First-principles data

Formula	Symmetry	Theory	Remark	net magnetic moment μ [μ_B/atom]
W4MnSi2	C2/m	r2SCAN	-	0.00
Sc2MgGeP4	Pm	r2SCAN+rVV10	-	0.00
TiNi2BaO6	P1	r2SCAN+U	the magnetic order is undecided	0.00
IrScTe3	R-3	r2SCAN+rVV10	-	0.00
ZnNi7Mn4	P4mm	r2SCAN	-	0.88
Hf3S5	C2/m	r2SCAN+rVV10	-	0.00
Cu2BO6N	C2	r2SCAN+U	-	0.00
Mn2MoC	C2/c	r2SCAN	-	0.00
Zn3Hf	I4/mmm	r2SCAN	-	0.00
GaBa2Ge2	Cmcm	r2SCAN	-	0.00
CaFeO3	P21/c	HSE06	-	0.80
ZrAl2BaO6	I4/mmm	r2SCAN	-	0.00